Computed values

Ag₂CdSiS₃Te (Cm, monoclinic), +2.4% biaxial strain parallel to (001); HSE03; calculated bandgap energy 1.25 eV